{"formula": "interstitial Cl in amorphous In-Ga-Zn oxide (In:Ga:Zn = 1:4:1)", "case": "mean over sites", "xc": "DD-PBE0 + transition-state theory with r2SCAN prefactors", "remark": "a learned potential made the glass; not checked against measurements; a lower hop is often missed; one hop doesn't show how mobile it is", "log10 of the lowest-barrier hop rate per second, charge -1, Cl moving to another site, at 100 °C": -6.7, "log10 of the lowest-barrier hop rate per second, charge -1, Cl moving to another site, at 250 °C": -1.0, "log10 of the lowest-barrier hop rate per second, charge -1, Cl moving to another site, at 400 °C": 2.2}
{"formula": "O_i in low-density a-InGaZnO4 (ρ = 5.24 g/cm³)", "case": "mean over sites", "xc": "DD-PBE0 + transition-state theory with r2SCAN prefactors", "remark": "a learned potential made the glass; not checked against measurements; it may sooner change its charge at most sites; a lower hop is often missed", "log10 of the lowest-barrier rate, s⁻¹, for relocating the O-O bond onto another O pair, charge state 0, T = 100 °C": -8.1, "log10 of the lowest-barrier rate, s⁻¹, for relocating the O-O bond onto another O pair, charge state 0, T = 250 °C": -2.0, "log10 of the lowest-barrier rate, s⁻¹, for relocating the O-O bond onto another O pair, charge state 0, T = 400 °C": 1.4}